We ran HSE06+D3(BJ) on Sn2TaSe6 in R-3 (remark: doubtful: it includes the strain energy of another functional's geometry) and found that its E_f is -0.53 eV per atom.
We ran hybrid DFT (HSE06) on tetragonal RhPt3Cu12 in P4/mmm and found that its E_f is -0.13 eV per atom.
When orthorhombic Ba4AsSe2 in Cmcm is calculated with r²SCAN+SOC (remark: doubtful: it includes the strain energy of another functional's geometry), the E_f is -1.76 eV per atom.
When orthorhombic RbLi2F3 in Immm is calculated with SevenNet-l3i5 (machine-learned potential), the E_f is -2.87 eV per atom.
When A15 Nb3Ge is calculated with hybrid DFT (HSE06), the E_f is -0.38 eV per atom.
When cubic MgScCu4 in F-43m is calculated with PET-MAD-S 1.6 (machine-learned potential), the E_f is -0.23 eV per atom.
We ran hybrid DFT (HSE06) on monoclinic ScPd6Ga2 in C2/m (remark: doubtful: it includes the strain energy of another functional's geometry) and found that its E_f is -0.84 eV per atom.
When Ga2SiO5 in Cmcm is calculated with BEEF-vdW (remark: doubtful: it includes the strain energy of another functional's geometry), the E_f is -2.07 eV per atom.
When Mg2CdS2Se in Cmc21 is calculated with r²SCAN+D4 (remark: doubtful: it includes the strain energy of another functional's geometry), the E_f is -1.37 eV per atom.
When orthorhombic HfTiZrNi4Si4 in Imm2 is calculated with hybrid DFT (HSE06), the E_f is -0.90 eV per atom.
We ran DFT-PBEsol on orthorhombic ordered Na0.75Li0.25PoSeS in C222 and found that its E_f is -0.52 eV per atom.
We ran hybrid DFT (HSE06) on tetragonal NiAu2In in I4/mmm (remark: doubtful: it includes the strain energy of another functional's geometry) and found that its E_f is -0.08 eV per atom.
We ran r²SCAN+D3(BJ) on MgPtSn in P-62m and found that its E_f is -0.66 eV per atom.
When tetragonal EuOBr in P4/nmm is calculated with MACE-MPA-0 (machine-learned potential), the E_f is -2.49 eV per atom.
When orthorhombic ordered Hf0.25Ti0.75TaSi in Amm2 is calculated with DFT (r2SCAN), the E_f is -0.59 eV per atom.
We ran DFT-PBEsol on monoclinic Co2Ni3PtSi6 in Pm and found that its E_f is -0.58 eV per atom.
We ran r²SCAN+SOC on Ti3TaNb2Ru6 in P-3m1 (remark: doubtful: it includes the strain energy of another functional's geometry) and found that its E_f is -0.57 eV per atom.
We ran DFT (r2SCAN) on Ba2PtNi in R3m (remark: doubtful: it includes the strain energy of another functional's geometry) and found that its E_f is -0.46 eV per atom.
We ran hybrid DFT (HSE06) on orthorhombic ordered AlAs0.5Sb0.5 in Pmc2_1 and found that its E_f is -0.43 eV per atom.
We ran DFT (r2SCAN) on rhombohedral TiAu3Zn3 in R-3 (remark: doubtful) and found that its E_f is -0.24 eV per atom.
When triclinic ordered Ba2Zn0.75Hg0.25As0.5P1.5 in P1 is calculated with DFT-PBEsol, the E_f is -0.89 eV per atom.
When tetragonal SrNbNO2 in I4cm is calculated with DFT-PBEsol, the E_f is -2.39 eV per atom.
We ran hybrid DFT (HSE06) on hexagonal Hf6PdGa2 in P-62m (remark: doubtful: it includes the strain energy of another functional's geometry) and found that its E_f is -0.46 eV per atom.
We ran hybrid DFT (HSE06) on cubic Ni2Zn3Ge in Fd-3m and found that its E_f is -0.27 eV per atom.